Formula & Symmetry & System & Functional & Remark & Result \\
\hline
tetragonal NiPtCa$_{2}$N & No. 123 & neutral Ca monovacancy, cell size N$_{atoms}$ = 30 & r²SCAN & - & maximum atomic displacement in the host lattice 0.255 angstrom \\
Ba2LaTaO6 & R-3 & - & r2SCAN+D3(BJ) & - & computed widest gap in the density of states around E$_F$ 4.226 eV; computed ε(lowest unoccupied) − ε(highest occupied) 4.226 eV \\
SrAgCu(1 0 0) & #119 & slab thickness = 6.4 Å & HSE & - & vacuum work function 3.33 eV \\
CaY3Zr2N6 & C2/m & - & r²SCAN & - & electronic DOS in a window of about ±0.4 eV centered on the Fermi energy 0.143 states/eV per atom \\
Sr$_2$CN$_2$F$_2$(11-20) & #164 & slab thickness = 6.0 Å & HISS & - & computed minimum direct band gap 3.952 eV \\
TaNbCo & #69 & $\mathrm{Ir_{Co}}$, 1 of 12 replaced & r2SCAN+rVV10 & - & electronic DOS in a window of about ±0.4 eV centered on the Fermi energy 0.888 states/eV per atom \\
CdSiAsP & #24 & $\mathrm{As_{P}}^{×}$, vs. pure elements, 32 atoms/cell & SevenNet-l3i5 (machine-learned potential) & - & defect formation energy 0.15 eV \\
Rb2PdI6 & I4/m & neutral I vacancy (5-fold site), 36-atom cell, from the pure elements & r²SCAN & - & defect formation energy 0.77 eV \\
MgZnTe$_2$(0 1 0) & #33 & slab thickness = 13.3 Å & PET-OMat-S+D3(BJ) (machine-learned potential) & - & surface energy γ 0.41 J/m2 \\
Mg$_2$Zn$_5$O$_7$ & #44 & $\mathrm{Hg_{Zn}}$ (site 1 of 3), 1 of 10 replaced & PET-OMat-S (machine-learned potential) & - & substitution energy E$_{sub}$ 2.81 eV \\
NbWAl$_6$ & #12 & - & GGA-PBEsol & - & electronic DOS in a window of about ±0.2 eV centered on the Fermi energy 0.431 states/eV per atom \\
Na$_3$Mg$_2$BiO$_6$ & #12 & $\mathrm{Rb_{Na}}$ (site 1 of 2), 1 of 12 replaced & HSE & doubtful & computed widest gap in the density of states around E$_F$ 3.581 eV \\